- Li$_3$F$_2$ (P-3m1): r2SCAN+rVV10 net magnetic moment μ 0.0 μB/atom
- CsLiZrS$_3$ (Cmcm): DFT (r2SCAN) net magnetic moment μ 0.0 μB/atom